amorphous 2:1:2 indium-gallium-zinc oxide, Zn atom (bonded to 4 O; 3.48 Å from the defect) at interstitial H (charge -1; as H on metal; nearest metals Zn at 1.6 Å, In at 1.9 Å, Ga at 3.4 Å, Zn at 3.5 Å and Zn at 3.5 Å) by HSE06 on r2SCAN geometries (remark: such values missed their lab check; a learned potential made the glass; usually not the lowest form at this charge) → C_Q(⁶⁷Zn) 19.0 MHz